Simulation summary

| Formula | Space group | Case | Method | Result |
|---|---|---|---|---|
| In4SnSe8 | R3m | Br-on-Se substitution (Br(Se)) (next to 3 In), 1/16 substitution | r2SCAN | lattice constant a 8.028 Å; lattice constant c 19.42 Å; mean distance from the doped site to its 3 nearest neighbours 2.892 Å; change in volume per atom 1.407 % |
| Sc4FeCo3 | I4/mmm | - | HISS | calculated band gap 0.00 eV |
| BaMg | P4/mmm | - | HSE12s | density of states within about 0.2 eV of the Fermi level 0.742 states/eV per atom; mean Fermi velocity 5.713 10⁵ m/s |
| Ti3V2C5 | C2/m | - | HSE06 | density of states within about 0.2 eV of the Fermi level 0.252 states/eV per atom |
| CaHg2 | P6/mmm | - | r2SCAN+D3(BJ)-ATM+SOC | density of states within about 0.2 eV of the Fermi level 0.405 states/eV per atom; mean Fermi velocity 6.413 10⁵ m/s |
| Ba2SrLaRuZnO8 | Amm2 | - | HSE06 | net magnetic moment 0.21 μB per atom |
| TiSSe | Cmc2_1 | - | rVV10 | bulk modulus 39 GPa |
| LaRuIrP2 | I-4m2 | - | r2SCAN+SOC | density of states within about 0.4 eV of the Fermi level 0.434 states/eV per atom |
| VRuCoGa | F-43m | - | PBEsol | volume 12.4 Å³ per atom |
| RhPt8Al2 | C2/m | - | HSE06 | calculated band gap 0.00 eV |
| TiIrCoAl(1 1 0) | P4mm | 6.4 Å slab | HSE03 | work function 4.88 eV |
| CdHg4Se5 | I-4 | - | BEEF-vdW | volume 31.7 Å³ per atom |
| PdAuAgIn | I-4m2 | Cd substituting for Pd, 12.5% Cd | HSE06 | density of states within about 0.4 eV of the Fermi level 0.279 states/eV per atom |
| HfTaSe | P4/nmm | - | HSE06+D3(BJ) | density of states within about 0.2 eV of the Fermi level 0.475 states/eV per atom |
| W4Mo2C3 | Cm | - | r2SCAN | shortest distance between two atoms 2.093 Å |
| In2GaAlSe6(0 0 1) | C2/c | 7.9 Å slab | HISS | calculated band gap 2.55 eV |